PET-OMAD-S (machine-learned potential) run on Sn₂HgBi₂(100) (P-1), 4.4-Å-thick slab finished: γ_surf = 0.32 J m-2
PET-OMat-S (machine-learned potential) run on MgCdHgS₃(010) (Imm2), 8.2-Å-thick slab finished: γ_surf = 0.34 J m-2
GGA-PBEsol run on hcp Ru(10-11), 8.2-Å-thick slab finished: γ_surf = 3.39 J m-2
vdW-DF3-opt2 run on TiRu₃P₂(110) (Pmc2₁), 9.8-Å-thick slab (remark: doubtful: it includes the strain energy of another functional's geometry) finished: γ_surf = 2.49 J m-2
CHGNet 0.3.0+D3(BJ) (machine-learned potential) run on BeZnS2 (Cm), (11-20) surface, 7.2 Å film finished: γ_surf = 0.57 J m-2
GGA-PBEsol run on Ga2BAs3 (I-4m2), (100) surface, 9.4 Å film finished: γ_surf = 0.73 J m-2
EAM (force field) run on Pd₅Ni(110) (P4/mmm), 7.7-Å-thick slab finished: γ_surf = 1.63 J m-2
r2SCAN meta-GGA run on FeZn(110) (P4/mmm), 10.7-Å-thick slab finished: γ_surf = 1.84 J m-2
GGA-PBEsol run on NiCuAl₃(11-20) (R3m), 8.3-Å-thick slab finished: γ_surf = 1.48 J m-2
DFT-LDA run on KAg₂PSe₄(100) (I-42m), 13.7-Å-thick slab (remark: doubtful: it includes the strain energy of another functional's geometry) finished: γ_surf = 0.26 J m-2
HSE06 hybrid DFT run on Au5Ag2In3 (C2/c), (001) surface, 10.3 Å film (remark: doubtful: it includes the strain energy of another functional's geometry) finished: γ_surf = 0.76 J m-2
GGA-PBEsol run on ZrWO4 (I41/amd), (110) surface, 7.0 Å film finished: γ_surf = 1.11 J m-2